{"formula": "H–P bond cleavage in adsorbed PH on Mo(110), leaving H* and P*", "xc": "RPBE//rev-vdW-DF2", "activation energy (E_a) relative to the adsorbed reactant state [eV]": 0.20}
{"formula": "decomposition of adsorbed SiH3OCH(CH2N(CH3)2)(CH3) to adsorbed dmap and SiH3 on Ni-terminated δ-phase Ni2Si(100) (lattice parameters b < a < c)", "case": "dmap: 1-dimethylamino-2-propoxide", "xc": "rev-vdW-DF2", "remark": "this method missed its lab check; it probably has a faster way to split", "activation energy (E_a) relative to the adsorbed reactant state [eV]": 1.50, "E_TS relative to the gas-phase reactant [eV]": -1.59}
{"formula": "reaction cyclo[CH2CH2CH2CHCH2CH2CHCH]* → cod* + H* on Al-terminated θ-CuAl2(001)", "case": "cod: 1,5-cyclooctadiene", "xc": "r²SCAN+rVV10//rev-vdW-DF2", "remark": "the same calculation in rev-vdW-DF2 missed its lab check; the surface itself rearranges", "activation energy (E_a) relative to the adsorbed reactant state [eV]": 1.21}
{"formula": "Mo(OH)Cl2* → MoCl2* + OH* on the Mo/N-terminated β-Mo2N(001) surface", "xc": "RPBE//rev-vdW-DF2", "activation energy (E_a) relative to the adsorbed reactant state [eV]": 0.55}
{"formula": "splitting of chemisorbed CH2N into adsorbed CH2 and a nitrogen adatom on Si-terminated Mo3Si(110)", "xc": "rev-vdW-DF2", "remark": "this method missed its lab check", "activation energy (E_a) relative to the adsorbed reactant state [eV]": 1.48}
{"formula": "*CCN → *C2 + *N over Rh(211)", "xc": "r²SCAN+rVV10//rev-vdW-DF2", "remark": "the same calculation in rev-vdW-DF2 missed its lab check; the slab's lower magnetic state isn't used", "activation energy (E_a) relative to the adsorbed reactant state [eV]": 1.57}
{"formula": "splitting of chemisorbed Al(C2H5)3F into adsorbed Al(C2H5)3 and a fluorine adatom on Al-terminated RuAl(100)", "xc": "optB88-vdW//rev-vdW-DF2", "remark": "the same calculation in rev-vdW-DF2 missed its lab check; only an estimate, as no saddle converged", "activation energy (E_a) relative to the adsorbed reactant state [eV]": 0.62}
{"formula": "CCF* → CF* + C* on Ir(111)", "xc": "RPBE//rev-vdW-DF2", "remark": "the saddle has no imaginary mode on a rigid slab; DFT didn't follow the whole path", "activation energy (E_a) relative to the adsorbed reactant state [eV]": 0.60}
{"formula": "SiH3CH3 dissociation into CH3 and SiH3 on the Si-terminated (011) surface of MnP-type RhSi (lattice axes b < a < c)", "xc": "r²SCAN+rVV10//rev-vdW-DF2", "remark": "the same calculation in rev-vdW-DF2 missed its lab check", "activation energy (E_a) relative to the adsorbed reactant state [eV]": 2.01, "E_TS relative to the gas-phase reactant [eV]": 1.42}
{"formula": "reaction cyclo[CH2CH2CHCHCH]* → CpH* + H* on Si-terminated C54-TiSi2(111)", "xc": "r²SCAN+rVV10//rev-vdW-DF2", "remark": "the same calculation in rev-vdW-DF2 missed its lab check", "activation energy (E_a) relative to the adsorbed reactant state [eV]": 0.81}
{"formula": "the reaction CH3CH(CH2)NC(CH2)NC(CH3)CH3* → CH3CH(CH2)NC(CH2)N* + CH3CCH3* on Ni/Si-terminated NiSi(111)", "xc": "rev-vdW-DF2", "remark": "this method missed its lab check; the surface itself rearranges", "activation energy (E_a) relative to the adsorbed reactant state [eV]": 0.95}
{"formula": "reaction Ir(C2H4)(Cp)* → Ir(Cp)* + C2H4* on Si-terminated IrSi(011) (axes b < a < c)", "xc": "RPBE//rev-vdW-DF2", "activation energy (E_a) relative to the adsorbed reactant state [eV]": 0.67}
{"formula": "Nb(CH3)* → Nb* + CH3* on the Si-terminated (10-12) surface of NbSi2", "xc": "rev-vdW-DF2", "remark": "this method missed its lab check; the saddle has no imaginary mode on a rigid slab; an earlier saddle may be higher; the saddle is mainly another motion than the bond's breaking", "activation energy (E_a) relative to the adsorbed reactant state [eV]": 0.56}
{"formula": "step with initial state CH* and final state C* + H* on Ru (10-15)", "xc": "optB88-vdW//rev-vdW-DF2", "remark": "the same calculation in rev-vdW-DF2 missed its lab check", "activation energy (E_a) relative to the adsorbed reactant state [eV]": 0.93}
{"formula": "decomposition of surface-bound CH3CH(CH3)NCHCNC(CH2)CH3 to surface-bound CH3CH(CH3)NCHC and CH3C(CH2)N on silicon-terminated NiSi2(111)", "xc": "optB88-vdW//rev-vdW-DF2", "remark": "the same calculation in rev-vdW-DF2 missed its lab check", "activation energy (E_a) relative to the adsorbed reactant state [eV]": 0.98}
{"formula": "decomposition of surface-bound CH3NH to surface-bound CH3 and NH on silicon-terminated TaSi2(10-12)", "xc": "RPBE//rev-vdW-DF2", "remark": "the surface itself rearranges", "activation energy (E_a) relative to the adsorbed reactant state [eV]": 2.23}
{"formula": "Ti(CH3)Cl2* → TiCl2* + CH3* on the Al-terminated γ-TiAl (110) surface", "xc": "optB88-vdW//rev-vdW-DF2", "remark": "the same calculation in rev-vdW-DF2 missed its lab check; the saddle has no imaginary mode on a rigid slab; the saddle is mainly another motion than the bond's breaking", "activation energy (E_a) relative to the adsorbed reactant state [eV]": 0.66}
{"formula": "reaction Al(iPr-amd)(CH3)* → Al(CH3)* + iPr-amd* on Cu(111)", "case": "iPr-amd: N,N'-diisopropylacetamidinate", "xc": "RPBE//rev-vdW-DF2", "remark": "the saddle has no imaginary mode on a rigid slab", "activation energy (E_a) relative to the adsorbed reactant state [eV]": 1.80}
{"formula": "Cl loss from SiCl4* to give SiCl3* and Cl* on the Si-terminated (112) facet of tetragonal-phase MoSi2 already carrying 12.1 O adatoms per nm²", "case": "1.24 nm² surface supercell", "xc": "optB88-vdW//rev-vdW-DF2", "remark": "the same calculation in rev-vdW-DF2 missed its lab check on clean surfaces' barriers; the surface itself rearranges; the layer has a lower arrangement that the search missed; may include a further rebuilding of the surface", "activation energy (E_a) relative to the adsorbed reactant state [eV]": 1.32}
{"formula": "the reaction SiCl3F* → SiCl2F* + Cl* on Si-terminated CoSi2(111)", "xc": "rev-vdW-DF2", "remark": "this method missed its lab check", "activation energy (E_a) relative to the adsorbed reactant state [eV]": 1.07, "E_TS relative to the gas-phase reactant [eV]": 0.68}
{"formula": "CH3C(C)CH* fragmentation step giving CH3CC* + CH* on an Ni(111) slab", "xc": "optB88-vdW//rev-vdW-DF2", "remark": "the same calculation in rev-vdW-DF2 missed its lab check", "activation energy (E_a) relative to the adsorbed reactant state [eV]": 1.00}
{"formula": "the reaction TiNF* → TiN* + F* on N/Ti-terminated TiN(100)", "xc": "rev-vdW-DF2", "remark": "this method missed its lab check", "activation energy (E_a) relative to the adsorbed reactant state [eV]": 1.72}
{"formula": "splitting of chemisorbed AlH2Cl into adsorbed AlH2 and a chlorine adatom on Al-terminated Al3Ta(110)", "xc": "r²SCAN+rVV10//rev-vdW-DF2", "remark": "the same calculation in rev-vdW-DF2 missed its lab check; the top lies below the separated reactants or products", "activation energy (E_a) relative to the adsorbed reactant state [eV]": 0.64, "E_TS relative to the gas-phase reactant [eV]": -1.75}
{"formula": "the reaction SiBr3Cl* → SiBr3* + Cl* on Si-terminated tetragonal WSi2(112)", "xc": "r²SCAN+rVV10//rev-vdW-DF2", "remark": "the same calculation in rev-vdW-DF2 missed its lab check", "activation energy (E_a) relative to the adsorbed reactant state [eV]": 0.83, "E_TS relative to the gas-phase reactant [eV]": 0.29}
{"formula": "decomposition of adsorbed Al(iPr-amd)(CH3) to adsorbed Al(CH3) and adsorbed N,N'-diisopropylacetamidinate on the CoAl(110) surface terminated by both aluminum and cobalt", "case": "iPr-amd: N,N'-diisopropylacetamidinate", "xc": "rev-vdW-DF2", "remark": "this method missed its lab check", "activation energy (E_a) relative to the adsorbed reactant state [eV]": 0.45}
{"formula": "surface reaction TaNI2(a) → TaNI(a) + I(a) on the N termination of ε-TaN(10-11)", "xc": "r²SCAN+rVV10//rev-vdW-DF2", "remark": "the same calculation in rev-vdW-DF2 missed its lab check; an earlier saddle may be higher", "activation energy (E_a) relative to the adsorbed reactant state [eV]": 0.08}